HgTe (F-43m), (110) surface, 11.8 Å film by PBE => mean nearest-neighbour (NN) spacing 2.833 Å, film thickness (nucleus to nucleus) 9.812 Å, minimum distance between any two atoms 2.810 Å
SrCu2Ge2 (I4/mmm), (100) surface, 6.3 Å film by PBEsol => mean nearest-neighbour (NN) spacing 2.562 Å, film thickness (nucleus to nucleus) 4.530 Å, minimum distance between any two atoms 2.381 Å
Mo3InTe3 (P63/m), (0001) surface, 4.6 Å film by PBEsol => mean nearest-neighbour (NN) spacing 2.704 Å, film thickness (nucleus to nucleus) 2.552 Å, minimum distance between any two atoms 2.566 Å
Ta2WCN2 (Amm2), (010) surface, 13.2 Å film by PBEsol => mean nearest-neighbour (NN) spacing 2.160 Å, film thickness (nucleus to nucleus) 11.53 Å, minimum distance between any two atoms 2.076 Å